## scheelite-type zirconium germanate, +4.5% shear strain between [100] and [001]
TASK results
computed energy band gap: 5.31 eV

## W4Cr5 in #164
LDA results
density of electronic states g(E) within roughly 0.2 eV on either side of the Fermi level: 0.656 states/eV per atom

## CdGaSiN3 in Cc
PBEsol results
average volume per atom: 11.7 A^3/atom

## Na4TeO5 in #79, +1% biaxial strain in the (110) plane
PBEsol results
CBM effective mass: 0.46 m0

## Co2NiRuAl4 in Pmm2
PBEsol results
density of electronic states g(E) within roughly 0.2 eV on either side of the Fermi level: 0.365 states/eV per atom
spin polarisation near the Fermi level: 6.20 %
isotropic shear modulus μ (Hill approximation): 116.8 GPa
polycrystalline Young's modulus (Hill): 291.9 GPa
maximum local spin moment: 0.190 μB
Hill-averaged Poisson ratio: 0.249

## GaSbO4 (gallium antimonate) in #12, +1.5% shear strain between [010] and [001]
r2SCAN results
average distance from each atom to its closest neighbor: 1.903 Å
minimum first-shell coordination distance d_min of Ga: 1.819 Å
maximum distance from Ga to its first-shell neighbors: 2.228 Å

## AlRuCo3Ti3 in #20, +6.75% shear strain between [100] and [010]
BEEF-vdW results
magnetization M: 0.24 μB/atom

## Sn3InMg4Ba2 in #115
PET-OMat-S (machine-learned potential) results
remark: without LO-TO splitting
top zone-centre optical mode: 248 cm^-1